Simulation summary

* In5N2PAs2 [Cm, #8], substitutional antimony impurity at the arsenic site (SbAs), substituted fraction x = 1/6: AM05 density of states within about 0.4 eV of the Fermi level 0.059 states/eV per atom
* AgZnGaSe3 [Cm, #8]: OFR2 (remark: doubtful: it includes the strain energy of another functional's geometry) formation energy -0.54 eV/atom
* Sr2CuSi2O7 [P-421m]: PBEsol largest spin moment on one atom 0.622 μB
* CdCu5As2S6Se2 [P1], close pair: r²SCAN density of states within about 0.4 eV of the Fermi level 0.297 states/eV per atom